Simulation summary

DFT (r2SCAN) predicts that FeGa3 (space group P42/mnm) (+2.4% (001) biaxial strain) (remark: doubtful) has a harmonic mean of the directional hole effective masses of 0.732 m_0.
GLLB-SC gives ferroelectric LiTaO3 (+3.6% (0001) biaxial strain) (remark: doubtful) a harmonic mean of the directional hole effective masses of 3.492 m_0.
SCAN gives Li8HfO6 (space group R-3) a harmonic mean of the directional hole effective masses of 1.284 m_0.
AM05 gives ordered Si0.25Ge0.75C (space group P-43m) (uniaxially strained by -1% along [001]) a harmonic mean of the directional hole effective masses of 0.505 m_0.
DFT-PBE gives Li2TaSbO6 (space group R3) (remark: doubtful) a harmonic mean of the directional hole effective masses of 2.277 m_0.
DFT (r2SCAN) gives ordered ZnS0.5Se0.5 (space group P3m1) ((0001) in-plane biaxial strain of +1.6%, no out-of-plane cell relaxation) a harmonic mean of the directional hole effective masses of 0.398 m_0, an E(ε) − E(0) of 5.287 meV per atom and a mean in-plane stress (negative in compression) of 2.523 GPa.
DFT-PBE predicts that Sr2TiSnO6 (space group I4/m) (remark: doubtful) has a harmonic mean of the directional hole effective masses of 1.786 m_0.
TPSS gives La4Si3O12 (space group R-3) (remark: doubtful) a harmonic mean of the directional hole effective masses of 2.430 m_0.
DFT (r2SCAN) gives a sheet of NbReS4 a harmonic mean of the directional hole effective masses of 2.530 m_0.
DFT-PBE predicts that LiBiHf2O6 (space group I-42m) (at 4 GPa) (remark: doubtful) has a harmonic mean of the directional hole effective masses of 1.489 m_0.
DFT-PBEsol gives ordered GeHf0.5Zr0.5O3 (space group R3m) a harmonic mean of the directional hole effective masses of 1.453 m_0.
DFT-PBE predicts that GeCO4 (space group F-43m) (remark: doubtful) has a harmonic mean of the directional hole effective masses of 1.910 m_0, a G_Hill of 15.04 GPa, a Hill-averaged Young's modulus of 43.68 GPa, an elastic constant C44 of 15.77 GPa and a Poisson's ratio (Voigt–Reuss–Hill average) of 0.452.
DFT-PBE predicts that YSc2GaN4 (space group I-4m2) has a harmonic mean of the directional hole effective masses of 0.303 m_0.
DFT (LDA) predicts that Pb2TiSnO6 (space group I4/m) (remark: doubtful) has a harmonic mean of the directional hole effective masses of 0.598 m_0.
DFT-PBE predicts that PbSrHfSnO6 (space group Pmmm) (at 3 GPa) (remark: doubtful) has a harmonic mean of the directional hole effective masses of 1.575 m_0.
DFT-PBEsol predicts that SrSc2SnO6 (space group R32) (remark: doubtful) has a harmonic mean of the directional hole effective masses of 1.540 m_0.
DFT (r2SCAN) gives ordered Ge0.5Si0.5O2 (space group F-43m) (lattice fixed to that of SnSiO4) (remark: doubtful) a harmonic mean of the directional hole effective masses of 1.873 m_0.
DFT-PBEsol predicts that ordered Hf0.25Zr0.75O2 (space group P-4m2) (-3% (001) biaxial strain) has a harmonic mean of the directional hole effective masses of 1.093 m_0, an E(ε) − E(0) of 38.73 meV per atom and a mean in-plane stress (negative in compression) of -19.10 GPa.
GFN1-xTB (tight binding) gives a sheet of WMoS4 (-2% uniaxial strain in its plane, at right angles to a shortest lattice vector) (remark: doubtful) a harmonic mean of the directional hole effective masses of 0.821 m_0.
DFT-PBEsol gives ordered Ba0.5Sr0.5HfO3 (space group P4/mmm) (+0.8% (110) biaxial strain) (remark: doubtful) a harmonic mean of the directional hole effective masses of 1.189 m_0.
DFT (r2SCAN) gives Pb2ZrSnO6 (space group Cm) a harmonic mean of the directional hole effective masses of 0.684 m_0.
DFT-PBEsol gives ordered Cs1.5Rb0.5PtCl6 (space group P-4m2) (+4.5% shear deformation between [001] and [100]) (remark: doubtful) a harmonic mean of the directional hole effective masses of 3.546 m_0.
GLLB-SC gives PbTiO4 (space group Cmmm) a harmonic mean of the directional hole effective masses of 1.793 m_0.
GFN1-xTB (tight binding) gives GeSi5N8 (space group Pm) (+2% uniaxial strain along [100], other dimensions held) a harmonic mean of the directional hole effective masses of 1.872 m_0, an E(ε) − E(0) of 4.058 meV per atom and a longitudinal stress in uniaxial tension (+) or compression (−) of 5.587 GPa.